Computed values

Q: What does GGA-PBEsol give for trigonal Zr10Ga6C (P-31m, No. 162)?
A: The D(E) averaged from about 0.4 eV below to about 0.4 eV above EF is 0.841 states/eV per atom.

Task: estimate the GGA-PBEsol result for the neutral Ta vacancy (V_Ta) in tetragonal CaTaGe (P4/nmm, No. 129) (vs. pure elements, 24 atoms/cell).
Answer: defect formation energy 2.76 eV

Task: estimate the HSE result for a neutral H interstitial (H_i) in tetragonal Cs2ThBr5I (I4mm, No. 107) (vs. pure elements, 36 atoms/cell).
Answer: defect formation energy 2.34 eV

Q: What does r²SCAN give for a Li atom occupying a Ga lattice site (Li_Ga) (5-fold site) in orthorhombic Ba2ZnGa3Al4 (C222, No. 21) (on 1 of 9 sublattice sites)?
A: The D(E) averaged from about 0.4 eV below to about 0.4 eV above EF is 0.323 states/eV per atom.

Task: estimate the GGA-PBEsol result for a neutral Ta-on-Nb antisite defect (Ta_Nb) in orthorhombic Ti5Ta2Nb (Fmm2, No. 42) (32-atom supercell).
Answer: D(E) averaged from about 0.4 eV below to about 0.4 eV above EF 1.415 states/eV per atom

Q: What does MGGAC give for a (010)-oriented surface of monoclinic dialuminum tritelluride (Cc, No. 9) (19.0-Å-thick slab)?
A: The electron affinity is 3.87 eV.

Q: What does GGA-PBEsol give for orthorhombic CoPt3Cu5 (Fmm2, No. 42)?
A: The D(E) averaged from about 0.4 eV below to about 0.4 eV above EF is 0.811 states/eV per atom, the spin polarisation in the vicinity of the Fermi level is -48.93 %, the highest spin magnetic moment among all atomic sites is 1.813 μ_B and the ΔH_mix relative to Co4Cu5 (I4/mmm) and Pt4Cu5 (I4/mmm) is -18.91 meV/atom.

Q: What does HSE give for the neutral Ga vacancy (V_Ga) (site 2 of 2) in triclinic In4Ga2As5Sb (P1, No. 1) (24-atom supercell)?
A: The calculated HOMO-LUMO energy gap ΔEHL is 0.000 eV.

Task: estimate the r²SCAN+D3(BJ)-ATM result for a Cl atom occupying a S lattice site (Cl_S) in trigonal CsAu3S2 (P-3m1, No. 164) (on 1 of 12 sublattice sites).
Answer: substitution energy 0.76 eV

Task: estimate the r²SCAN result for orthorhombic HfRh3In2 (Cmmm, No. 65).
Answer: cell volume per atom 16.7 A^3/atom

Task: estimate the WC result for a W atom occupying a Mg lattice site (W_Mg) (site 1 of 2) in orthorhombic magnesium orthovanadate (Cmce, No. 64) (on 1 of 6 sublattice sites).
Answer: total magnetization of the cell 3.986 μ_B

Task: estimate the rev-vdW-DF2 result for a Bi atom occupying a W lattice site (Bi_W) in orthorhombic W2MoReS8 (Imm2, No. 44) (on 1 of 4 sublattice sites).
Answer: D(E) averaged from about 0.4 eV below to about 0.4 eV above EF 0.400 states/eV per atom